| crystal | case | theory | remark | adsorption energy of the reacted state relative to the gas-phase molecule (negative if exothermic) [eV] |
|---|---|---|---|---|
| amorphous SiO2 bearing 4.1 Si-CH3 per nm², with adsorbed ZrCl4 | coverage 0.69 per nm², reacted: split into ZrCl3 (on O) and Cl (on Si), 1 Zr-Cl bond opened | HSE06-D3//r²SCAN+rVV10 | not checked against measurements; one small patch, and a learned potential made the glass; other products may be lower | -1.54 |
| GaEt3 adsorbed on bare CoSi2(111), ending in a Si-Co-Si trilayer | coverage 0.91 per nm², reacted: split into GaC4H10 (on Co and Si) and C2H5 (on Si), 1 Ga-C bond opened | vdW-DF2 | not checked against measurements; other products may be lower | -1.70 |
| SiI4 adsorbed on bare α-Al2O3(0001) | coverage 0.73 per nm², reacted: split into SiI3 (on Al and O) and I (on Al), 1 I-Si bond opened | ωB97M-V//r²SCAN+rVV10 | not checked against measurements; other products may be lower | -2.90 |
| GeCl4 adsorbate on a bare silicon (100) substrate, p(2×2) buckled-dimer surface | coverage 0.85 per nm², reacted: split into GeCl2 (on Si) and 2 × Cl (on Si), 2 Ge-Cl bonds opened | ωB97M-V//r²SCAN+rVV10 | the same calculation in r2SCAN+rVV10 missed its lab check; other products may be lower | -5.38 |
| Si(nPr)Cl3 adsorbed on bare TiN(100) | coverage 0.86 per nm², reacted: split into SiC3H7Cl2 (on Ti) and Cl (on Ti), 1 Si-Cl bond opened | r²SCAN+rVV10 | this method missed its lab check; other products may be lower | -2.61 |
| Pt(MeCp)Me3 adsorbed on bare Ru(0001) | coverage 0.99 per nm², reacted: split into PtC2H6 (on Ru), C6H7 (on Ru) and CH3 (on Ru), 6 Pt-C bonds opened | r²SCAN+rVV10 | this method missed its lab check; other products may be lower | -5.11 |
| clean c-TaN(100) substrate, distorted, after N2O adsorption | coverage 0.65 per nm², reacted: split into N2 (on Ta) and O (on Ta), 1 N-O bond opened | vdW-DF2 | the same calculation in r2SCAN+rVV10 missed its lab check; the thin slab distorts; the surface is metastable, as it has a lower form; other products may be lower | -5.72 |
| GaCl3 on the bare iridium (111) surface | coverage 0.98 per nm², reacted: split into GaCl2 (on Ir) and Cl (on Ir), 1 Ga-Cl bond opened | r²SCAN+rVV10 | this method missed its lab check; counts from the monomer, though the vapour can be largely dimers; other products may be lower | -2.72 |